tetragonal Ba2LaAg3O6 [#123] / r²SCAN / reflectivity for light of wavelength 450 nm: 14 % / reflectivity for light of wavelength 550 nm: 9 % / reflectivity for light of wavelength 633 nm: 12 % / reflectivity for light of wavelength 650 nm: 13 %
orthorhombic Tm2Pt [#62] / r²SCAN / reflectivity for light of wavelength 450 nm: 46 % / reflectivity for light of wavelength 550 nm: 51 % / reflectivity for light of wavelength 633 nm: 50 % / reflectivity for light of wavelength 650 nm: 49 %
CaAg4P2 [R-3m] / r²SCAN / reflectivity for light of wavelength 450 nm: 42 % / reflectivity for light of wavelength 550 nm: 48 % / reflectivity for light of wavelength 633 nm: 49 % / reflectivity for light of wavelength 650 nm: 49 %
tetragonal LaAg2Au2 [#139] / r²SCAN / reflectivity for light of wavelength 450 nm: 45 % / reflectivity for light of wavelength 550 nm: 57 % / reflectivity for light of wavelength 633 nm: 58 % / reflectivity for light of wavelength 650 nm: 56 %
Y3Rh4Zn [P4/mmm] / r²SCAN / reflectivity for light of wavelength 450 nm: 36 % / reflectivity for light of wavelength 550 nm: 46 % / reflectivity for light of wavelength 633 nm: 54 % / reflectivity for light of wavelength 650 nm: 55 %
tetragonal LiV4Ru5 [#123] / r²SCAN / reflectivity for light of wavelength 450 nm: 64 % / reflectivity for light of wavelength 550 nm: 64 % / reflectivity for light of wavelength 633 nm: 63 % / reflectivity for light of wavelength 650 nm: 63 %
monoclinic Hf2Mo3Si4 [#14] / r²SCAN / reflectivity for light of wavelength 450 nm: 47 % / reflectivity for light of wavelength 550 nm: 49 % / reflectivity for light of wavelength 633 nm: 54 % / reflectivity for light of wavelength 650 nm: 54 %
MgZn2-type TmTc2 / r²SCAN / reflectivity for light of wavelength 450 nm: 61 % / reflectivity for light of wavelength 550 nm: 63 % / reflectivity for light of wavelength 633 nm: 66 % / reflectivity for light of wavelength 650 nm: 67 %